## dissociation of adsorbed Ru(C2H4) into Ru* and C2H4* on Ru(10-15)
rev-vdW-DF2 results
remark: this method missed its lab check; no saddle was found on the path
barrier along the proposed path, relative to the adsorbed reactant: 0.21 eV

## CoI(ads) → Co(ads) + I(ads) on mixed Al/Co-terminated CoAl(110)
optB88-vdW//rev-vdW-DF2 results
remark: the same calculation in rev-vdW-DF2 missed its lab check; the program warned about an electronic state; no saddle, as the path falls straight to the products
barrier along the proposed path, relative to the adsorbed reactant: 0.12 eV

## reaction Rh(MeCp)(chd)* → Rh(chd)* + (MeCp)* on Rh(211), chd: 1,3-cyclohexadiene
r2SCAN+rVV10//rev-vdW-DF2 results
remark: the same calculation in rev-vdW-DF2 missed its lab check; no saddle, as the path falls straight to the products; the slab's lower magnetic state isn't used
barrier along the proposed path, relative to the adsorbed reactant: 0.13 eV
highest energy on the proposed pathway, relative to the vapor-phase reactant: -3.57 eV

## the reaction Al(Me-amd)Cl* → AlCl* + Me-amd* on Al/Ni-terminated NiAl(110), Me-amd: N,N'-dimethylacetamidinate
r2SCAN+rVV10//rev-vdW-DF2 results
remark: the same calculation in rev-vdW-DF2 missed its lab check; no saddle was found on the path; the top lies below the separated reactants or products
barrier along the proposed path, relative to the adsorbed reactant: 0.45 eV

## loss of one Cl atom from adsorbed Ti(CH3)Cl2 to the surface, forming Ti(CH3)Cl* and Cl*, on Al-terminated Al3Ti(110)
RPBE//rev-vdW-DF2 results
remark: no saddle was found on the path
barrier along the proposed path, relative to the adsorbed reactant: 0.33 eV

## loss of one I atom from adsorbed SiFI to the surface, forming SiF* and I*, on Si-terminated NiSi2(111)
rev-vdW-DF2 results
remark: this method missed its lab check; no saddle, as the path falls straight to the products; the top lies below the separated reactants or products
barrier along the proposed path, relative to the adsorbed reactant: -0.04 eV

## reaction Ti(N(CH3)2)3* → Ti(N(CH3)2)2* + N(CH3)2* on Si-terminated C54-TiSi2(111)
r2SCAN+rVV10//rev-vdW-DF2 results
remark: the same calculation in rev-vdW-DF2 missed its lab check; no saddle, as the path falls straight to the products
barrier along the proposed path, relative to the adsorbed reactant: 0.35 eV

## SiH4* → SiH3* + H* on Mo(110) precovered with 8.9 Cl/nm², simulation cell of 1.12 nm² in the surface plane
optB88-vdW//rev-vdW-DF2 results
remark: the same calculation in rev-vdW-DF2 missed its lab check on clean surfaces' barriers; an adsorbed state may be short-lived; it may split as it lands; the layer rearranges into a higher form than its reference, and a lower one may exist; the barrier may be far too high, as the top wasn't joined to the reactant; getting through the layer probably has a higher barrier; no saddle, as the path falls straight to the products
barrier along the proposed path, relative to the adsorbed reactant: 0.69 eV